With PBEsol, we obtain for the band of the Si-O stretch of O bonded to Hf and Si (mixed with the Hf-O stretch of O bonded to Hf and Si; one mode per cell) at the reacting site after the step O-H* + HfCl4 → O-HfCl3* + HCl on alpha-cristobalite SiO2 (101) surface carrying 4.9 × 10¹⁴ single silanols/cm² (in-plane cell area of 1.6 nm²) (remark: the product may have lower forms) a mean internuclear distance r of the bonds taking part in the stretch of 1.629 angstrom.
Calculations on MoO2Cl2 adsorbed on a full inhibitor layer of aniline (bound by aniline + OH* → C6H6N* + H2O; 2.7 per nm²), less one molecule per cell, on amorphous TiO2 with 4.1 OH/nm² (A = 1.46 nm² per cell) with r2SCAN+rVV10 (remark: one patch of a glass that a learned potential made) yield a nearest-neighbor distance from the molecule's Cl to inhibitor H of 2.59 angstrom, a nearest-neighbor distance from the molecule's Mo to inhibitor N of 2.20 angstrom, a shortest distance from the molecule's O to the surface's Ti of 2.00 angstrom, a Δz of the precursor's Mo from the undisturbed layer's top heavy atom, positive above it of -1.7 angstrom and a total Bader charge of the adsorbed molecule of -0.17 e.
With harmonic transition-state theory on rev-vdW-DF2, we obtain for the SiHCl(a) → SiH(a) + Cl(a) step on the C49-TiSi2(021) slab terminated by Si (bulk cell with a < c < b) (remark: this method missed its lab check on barriers) a log10(k_1/s⁻¹), forward step, T = 200 °C of 10.1, a log10(k_1/s⁻¹), forward step, T = 300 °C of 10.6, a log10(k_1/s⁻¹), forward step, T = 400 °C of 10.9 and a log10 of the reverse rate constant in s⁻¹ at 300 °C, per site at unit coverages of 4.9.
Calculations on gaseous RuH3⁻ (singlet, anion of: ruthenium trihydride) with ωB97X-D3(BJ) (remark: a ground state's spin is unsure) yield a harmonic frequency ω_1 (of 6 modes, lowest first) of 500 cm⁻¹, a harmonic frequency ω_2 (of 6 modes, lowest first) of 500 cm⁻¹, a harmonic frequency ω_3 (of 6 modes, lowest first) of 703 cm⁻¹, a harmonic frequency ω_4 (of 6 modes, lowest first) of 1842 cm⁻¹, a harmonic frequency ω_5 (of 6 modes, lowest first) of 1842 cm⁻¹ and a harmonic frequency ω_6 (of 6 modes, lowest first) of 1930 cm⁻¹.